compound & symmetry & theory & computed least direct gap [eV] & computed band gap with spin-orbit coupling [eV] & density [g/cm³] & energy above competing phases [meV/atom] \\
\hline
orthorhombic GdNaGeO$_{4}$ & Pnma & PBE0 & 6.26 & 6.16 & 5.25 & -32 \\